Computed values

formula & space group & system & theory & remark & energy measured from that of the P3m1 ordering with an unlike-pair fraction of 38% [meV/atom] \\
\hline
trigonal ordered Mg₀.₅Zn₀.₅Se & P3m1, trigonal & P3m1 ordering, 50% unlike pairs & PBE+D3 & doubtful: it includes the strain energy of another functional's geometry & 1.900 \\
MgZnO2 & P3m1 & P3m1 order with 25% unlike pairs & rigid-ion Morse (force field) & - & 0.126 \\
GaAlP2 & P3m1 & P3m1 order with 25% unlike pairs & PET-OMat-S (machine-learned potential) & - & -0.292 \\
hexagonal ordered ZnS₀.₅Se₀.₅ & P6₃mc, hexagonal & - & DFT-PBEsol & - & 0.140 \\
CdHgTe2 & P3m1 & P3m1 order with 12% unlike pairs & SCAN & doubtful: it includes the strain energy of another functional's geometry & -1.881 \\
trigonal ordered Mg₀.₃₇₅Zn₀.₆₂₅O & P3m1, trigonal & P3m1 ordering, 25% unlike pairs & rSCAN & doubtful: it includes the strain energy of another functional's geometry & 1.446 \\
Ga3Al5N8 & P3m1 & P3m1 order with 25% unlike pairs & DFT-PBE & doubtful: it includes the strain energy of another functional's geometry & 0.054 \\